DFT results

| Compound | Case | measured | Method | Calculated largest energy gap near the Fermi level [eV] | Calculated E$_{gap}$ (HOMO-LUMO) [eV] | Total spin moment per cell [Bohr magnetons] | Maximum local spin moment [Bohr magnetons] |
|---|---|---|---|---|---|---|---|
| coesite (silicon dioxide) | substitutional zinc on the silicon site (ZnSi) (site 1 of 2), site fraction 1/8 | undoped SiO2 (phase not stated): band gap 9.0 eV (indirect) | HSE06 | 5.160 | 0.801 | 2 | 0.595 |